Calculations on ZrTi4VN6 (P3m1, no. 156) with r2SCAN meta-GGA yield a DOS within ~0.4 eV of EF of 0.472 states/eV per atom.